AgKO<sub>4</sub>Zn<sub>3</sub> [#8] | DFT-HSE06 | lattice parameter along the a axis 11.99 angstrom | unit cell dimension b 3.333 angstrom | cell parameter along the c axis 8.471 angstrom | theoretical density 5.472 g/cm³ | nearest-neighbor distance averaged over all atoms 2.057 angstrom | interaxial angle β in the conventional cell 133.1 degrees
As<sub>3</sub>Ga<sub>2</sub>In<sub>2</sub>Sb [#156], at 1 GPa | DFT-r2SCAN | lattice parameter along the a axis 4.202 angstrom | cell parameter along the c axis 13.99 angstrom | theoretical density 5.555 g/cm³ | nearest-neighbor distance averaged over all atoms 2.541 angstrom | shortest In–X distance (X in the first shell) 2.600 angstrom | longest In bond length in the first coordination shell 2.802 angstrom
AlGaS<sub>2</sub>Se [#8] | DFT-r2SCAN | lattice parameter along the a axis 12.42 angstrom | unit cell dimension b 3.748 angstrom | cell parameter along the c axis 5.470 angstrom | theoretical density 3.453 g/cm³ | nearest-neighbor distance averaged over all atoms 2.262 angstrom | interaxial angle β in the conventional cell 115.1 degrees
Ta2AlC MAX phase [P63/mmc] | DFT-r2SCAN | lattice parameter along the a axis 3.075 angstrom | cell parameter along the c axis 13.93 angstrom | theoretical density 11.67 g/cm³ | nearest-neighbor distance averaged over all atoms 2.344 angstrom [measured: a = 3.07, c = 13.8 Å (MAX phase), density = 11.46 g/cm³]
Cd2Zn3Te5 [I-4m2] | DFT-HSE06 | lattice parameter along the a axis 4.449 angstrom | cell parameter along the c axis 31.76 angstrom | theoretical density 5.593 g/cm³ | nearest-neighbor distance averaged over all atoms 2.706 angstrom | shortest Zn–X distance (X in the first shell) 2.676 angstrom | longest Zn bond length in the first coordination shell 2.682 angstrom
lithium orthovanadate [#121] | DFT-r2SCAN | lattice parameter along the a axis 4.416 angstrom | cell parameter along the c axis 8.606 angstrom | theoretical density 2.687 g/cm³ | nearest-neighbor distance averaged over all atoms 1.808 angstrom
W2Mo4RuIr [Pmmm] | DFT-r2SCAN | lattice parameter along the a axis 4.949 angstrom | unit cell dimension b 4.949 angstrom | cell parameter along the c axis 5.013 angstrom | theoretical density 14.13 g/cm³ | nearest-neighbor distance averaged over all atoms 2.544 angstrom
YScCu2O2Te2 [P4mm] | DFT-PBEsol | lattice parameter along the a axis 3.851 angstrom | cell parameter along the c axis 9.263 angstrom | theoretical density 6.627 g/cm³ | nearest-neighbor distance averaged over all atoms 2.385 angstrom